First-principles data

R-Nb2O5 in C2/m, neutral Nb vacancy, Nb-rich by r²SCAN => E_form 13.30 eV
orthorhombic Ca3Cu12NiSn16O48 in Fmm2, orthorhombic by HSE (remark: the magnetic order is undecided) => net spin moment 0.12 Bohr magnetons per atom
hexagonal Gd2Re3Os in P6_3/mmc, hexagonal by r²SCAN => G 43 GPa, tensile modulus 122 GPa
SrNi4Sn2 in I4/mcm, (310) surface, no spin by r²SCAN => surface energy σ 1.10 J m⁻²
triclinic Rh2Pd13 in P-1, triclinic by GGA-PBEsol (remark: the magnetic order is undecided) => maximum local magnetic moment 0.25 μB, spontaneous magnetization 0.08 T, spin polarization ratio at the Fermi energy (absolute value) 1 %, magnetic energy difference ΔE = E_other − E_FM (lowest-energy other order) 1 meV per magnetic atom
orthorhombic ordered Ba0.5Ca0.5TiO3 in Amm2, orthorhombic by HSE => formation energy from the elements -3.23 eV per atom
tetragonal Nd2MgIr2 in P4/mbm, tetragonal by r²SCAN (remark: 4f moments left out) => net spin moment 0.00 Bohr magnetons per atom
orthorhombic Ba2Sc2O5 in Pbam, orthorhombic, start: r²SCAN by G0W0@r2SCAN => min. E_g^dir (G0W0, r2SCAN start) 4.72 eV, difference between the direct and fundamental band gaps (G0W0 from r2SCAN) 0.13 eV